Crystal & Space group & Case & Functional & Remark & Result \\
\hline
Pd$_6$In$_3$Hf$_2$Ga & Cmmm & - & rev-vdW-DF2 & - & near-Fermi-level density of states (DOS, window half-width ≈ 0.4 eV) 0.384 states/eV per atom \\
AlLa$_2$Y & P4mm & - & MACE-MPA-0 (machine-learned potential) & - & G$_H$ 21.75 GPa; VRH Young's modulus 55.07 GPa; elastic constant C$_{11}$ 67.38 GPa; elastic constant C$_{12}$ 14.40 GPa; elastic constant C$_{13}$ 34.50 GPa; elastic constant C$_{33}$ 52.11 GPa \\
CaMg$_2$In$_2$N$_4$ & Cm & - & PET-MAD-S 1.6 (machine-learned potential) & without LO-TO splitting & highest-frequency Γ mode without LO–TO splitting 661 cm-1 \\
Re$_3$Ga & Fm-3m & - & PBEsol & - & near-Fermi-level density of states (DOS, window half-width ≈ 0.2 eV) 0.886 states/eV per atom; G$_H$ 74.20 GPa; VRH Young's modulus 206.8 GPa; elastic constant C$_{11}$ 371.3 GPa; elastic constant C$_{12}$ 299.0 GPa; elastic constant C$_{44}$ 119.6 GPa \\
Li$_2$CdGeSe$_2$Te$_2$ & Fmm2 & +2% biaxial strain in the (010) plane, other dimensions held & r2SCAN & - & lowest q = 0 optical phonon frequency ν$_{opt}$ (minus sign if imaginary) 44.21 cm-1 \\
Hf$_3$Pd$_2$Zn & P4mm & - & r2SCAN & - & near-Fermi-level density of states (DOS, window half-width ≈ 0.2 eV) 0.764 states/eV per atom; directionally averaged bare plasma frequency 3.177 eV; unscreened plasma energy in the basal plane 3.568 eV; ω$_p$ ∥ c 2.195 eV; mean ρ$_0$ × λ over crystal directions 15.89 10⁻¹⁶ Ω m²; resistivity–mean free path product in the basal plane 13.30 10⁻¹⁶ Ω m² \\
full-Heusler Sr$_2$AuBi & - & - & SOGGA & - & calculated smallest valence-to-conduction band gap at the same k-point 0.361 eV \\
Y$_6$MoO$_{12}$ & R-3 & +3% shear strain between [11-20] and [1-100] & DD-RSH-CAM+SOC & - & calculated smallest valence-to-conduction band gap at the same k-point 4.833 eV \\